Computed values

With HSE06+D3(BJ)//r2SCAN+rVV10, we obtain for an isolated Cr atom on bare Si(100) with tilted surface dimers in p(2×2) order (remark: the same calculation in r2SCAN+rVV10 missed its lab check on metal adatoms; the adatom is metastable, as it's lower once it enters or rearranges the surface; D3's coefficients switch near this geometry) an adsorption energy from the free atom (negative if bound) of -2.471 eV.
With harmonic transition-state theory on optB88-vdW//rev-vdW-DF2, we obtain for the reaction CH3O* → HCHO* + H* on Al-terminated D023-ZrAl3(110) (remark: the same calculation in rev-vdW-DF2 missed its lab check on barriers) a log10 of the forward rate constant in s⁻¹ (200 °C) of -7.1, a log10 of the forward rate constant in s⁻¹ (300 °C) of -3.7, a log10 of the forward rate constant in s⁻¹ (400 °C) of -1.2 and a log10 of the backward rate constant in s⁻¹ (300 °C, per site at unit coverages) of 2.4.
With HSE06 on r2SCAN geometries, we obtain for an In atom (with a share of the trapped electrons; neighbours O at 2.12, 2.12, 2.17 and 2.45 Å; nearest metal In at 2.90 Å; 1.69 Å from the defect) at an O vacancy with one H 2.8 Å away (charge -1; as H on metal; the missing O was bonded to 4 In; the metals nearest to the vacant site are In at 1.7 Å, In at 2.0 Å, In at 2.2 Å, In at 2.4 Å and Ga at 3.4 Å) in amorphous In-Ga-Zn-O (In:Ga:Zn = 3:2:1) (remark: such values missed their lab check, which had only other elements; a learned potential made the glass; it may ionize in a larger cell; metals trap two of the electrons, and in HSE06 such forms are almost never as stable as charge +1) a quadrupole coupling C_Q of ¹¹⁵In of -158 MHz and a field-gradient asymmetry η of 0.44.
With RPBE//rev-vdW-DF2, we obtain for the reaction W(CH3)6* → W(CH2)(CH3)5* + H* on Si-terminated tetragonal WSi2(112) precovered with 7.2 H per nm² (1.24 nm² cell) (remark: only an estimate, as no saddle converged; the reactant is unbound in this method, so this means little) an activation barrier from the adsorbed reactant of 0.81 eV.
Calculations on an O atom (bonded to 3 Ga; 3.06 Å from the defect) at interstitial H (charge -1; as H on metal; nearest metals Ga at 1.6 Å, Ga at 1.9 Å, Ga at 2.9 Å, Ga at 3.0 Å and Ga at 3.4 Å) in amorphous Ga2O3 with HSE06 on r2SCAN geometries (remark: such values missed their lab check; a learned potential made the glass; usually not the lowest form at this charge; includes a lasting rearrangement of the glass) yield a quadrupole coupling C_Q of ¹⁷O of 5.98 MHz.
With DFT-HSE06, we obtain for Si on Zr's site next to Sr on Zr's site in monoclinic ZrO2 (P21/c) (charge -1, spin 1/2, about C1 symmetry, nucleus: O with 1 Si at 1.69 Å, 1 Zr at 2.18 Å and 1 Sr at 2.56 Å, 2.11 Å from the atom with the most spin) (remark: this charge is never the stable one) a principal ¹⁷O hyperfine value (smallest in size) of -34.6 MHz, a principal ¹⁷O hyperfine value (middle in size) of -35.4 MHz, a principal ¹⁷O hyperfine value (largest in size) of -185 MHz and a core-polarization part of the isotropic ¹⁷O hyperfine coupling of 42.3 MHz.
Calculations on the band of the bend of OH bonded to Si (the lower in wavenumber of 2 such; one mode per cell) at the reacting site after the step O-Ru(C5H5)* + H2O + H2O → O-Ru(OH)* + CpH + H2O (earlier: RuCp2 binds at O-H and loses Cp as CpH) on SiO2(101) (α-cristobalite, 4.9 single silanols/nm²) (1.6 nm² cell) with DFT-PBEsol (remark: not checked against measurements; the product may have lower forms) yield an infrared intensity (per cell, field normal to the surface) of 12 km/mol.
Calculations on a Si atom (in I3Si; bonded to 3 I, and to O of the surface) of reacted SiI4 (split into I3Si (on Hf and O) and I (on Hf)) on pristine monoclinic HfO2(-111) (coverage 0.76 per nm²) with PBEsol ΔSCF on r2SCAN+rVV10 geometries (remark: its lab check passed, but had no case like this; other products may be lower) yield a core-level Si 2p3/2 binding energy (from the vacuum level of the adsorbate-free surface, calibrated to one measured line) of 107.97 eV.